r2SCAN+D3(BJ) run on Ga3AlSe3S (space group P3m1) finished: calculated energy gap = 1.40 eV
rSCAN run on TaCo4Ga3 (space group I4/mmm, #139) finished: calculated energy gap = 0.00 eV
DFT-HSE06 run on Cu2ScAlO4 (space group R-3m, #166) finished: calculated energy gap = 3.38 eV
rSCAN run on Ba3Hf2S7 (space group I4/mmm) finished: calculated energy gap = 0.85 eV
DFT-r2SCAN run on NpCuAsO (space group P4/nmm, #129) finished: calculated energy gap = 0.00 eV
HSE06+D3(BJ) run on C4H7BrINS2 (space group Cc, #9) finished: calculated energy gap = 3.49 eV
HISS run on Sr4In2Zn6Sn3Ge5 (space group Fmm2), +0.75% biaxial strain in the (001) plane finished: calculated energy gap = 0.00 eV
DFT-HSE06 run on Ni3AgSn2Sb (space group Cm, #8), (100) biaxial strain, ε = -3% finished: calculated energy gap = 0.00 eV
DFT-HSE06 run on RuCo2GeSi2 (space group Amm2, #38), uniaxial [001] strain of +2% finished: calculated energy gap = 0.00 eV
rVV10 run on C4H5N3O2 (space group P1, #1), at 6 gigapascals finished: calculated energy gap = 1.58 eV
MS-B86bl run on CaFe2BiO6 (space group R3, #146), ferromagnetic order finished: calculated energy gap = 0.00 eV
r2SCAN+D3(BJ) run on ZnAl2SnN4 (space group Pm, #6), Pm ordering, 46% unlike pairs finished: calculated energy gap = 1.26 eV
DFT-PBEsol run on In3GaP3Bi (space group Cm, #8) finished: calculated energy gap = 0.00 eV
DFT-HSE06 run on YbCo2Ga2 (space group I4/mmm, #139), (001) biaxial strain, ε = -1% finished: calculated energy gap = 0.00 eV
DFT-HSE06 run on Sr2Ca2Sb2Te (space group I4/mmm, #139) finished: calculated energy gap = 1.03 eV
QSGW run on Al2PbZrO6 (space group R3) finished: calculated energy gap = 5.46 eV